DFT results

ωB97M(2)//PBE0-D3(BJ) predicts that gaseous Mn(thd)2 (thd: 2,2,6,6-tetramethyl-3,5-heptanedionato) has an energy of the quartet relative to the sextet of 77.9 kJ/mol.

ωB97M(2)//PBE0-D3(BJ) gives gaseous Mn(nacnac)2 (nacnac: N,N'-dimethyl-2,4-pentanediiminato) an energy of the quartet relative to the sextet of 52.6 kJ/mol.

ωB97M-V//PBE0-D3(BJ) gives gaseous Mn(tfac)2 (tfac: trifluoroacetylacetonato) an energy of the quartet relative to the sextet of 101.8 kJ/mol.

ωB97M-V//PBE0-D3(BJ) gives gaseous Fe(dmamp)3 (dmamp: 1-dimethylamino-2-methyl-2-propoxo) an energy of the quartet relative to the sextet of 54.4 kJ/mol.